DFT-r2SCAN predicts that Ti<sub>3</sub>V<sub>2</sub>Sn<sub>3</sub> (space group P6<sub>3</sub>/mcm) has a largest atomic moment of 1.74 μB, a magnetisation of 0.00 T, a size of the spin polarisation at Fermi level of 0.0 % and a lead of parallel spins over the best other order of -187 meV per magnetic atom. r²SCAN+rVV10 gives La2Os2Be2I (space group I4/mmm) a magnetic moment of 0.00 μB/atom. r²SCAN+rVV10 gives zinc-blende BePo a volume of 25.0 Å³/atom. DFT-PBE predicts that Rb<sub>5</sub>GdS<sub>4</sub> (space group Pmmn) has a density of 2.89 g/cm³, an energy above competing phases of 29 meV/atom and a cohesive energy of 3.31 eV/atom. r²SCAN+D4 gives LiGaTe<sub>2</sub> (space group Pna2<sub>1</sub>) a magnetic moment of 0.00 μB/atom. DFT-r2SCAN predicts that ZrTi8 (space group P6/mmm) has a formation energy of 0.02 eV/atom. BEEF-vdW predicts that CeSi<sub>2</sub> (space group I4<sub>1</sub>/amd) has a volume of 20.0 Å³/atom. DFT-r2SCAN gives Sm<sub>2</sub>WSiO<sub>8</sub> (space group I-4m2) (remark: 4f levels left out) a computed least direct gap of 2.73 eV.